DFT results

According to DFT (r2SCAN), Li2NdTmSe4 (P2/m) has a nearest-neighbour Li–Se distance of 2.81 angstrom, a nearest-neighbour Tm–Se distance of 2.83 angstrom and a nearest-neighbour Nd–Se distance of 2.93 angstrom.
According to r2SCAN+rVV10, triclinic C$_{18}$H$_{16}$FN (P-1, no. 2) has a per-atom electron population of the occupied C(2p) states of 2.8, an occupied C 2p band centre relative to the VBM of -5.19 eV, a per-atom electron population of the occupied H(1s) states of 0.7, an occupied H 1s band centre relative to the VBM of -6.17 eV, a per-atom electron population of the occupied N(2p) states of 3.7 and an occupied N 2p band centre relative to the VBM of -5.28 eV.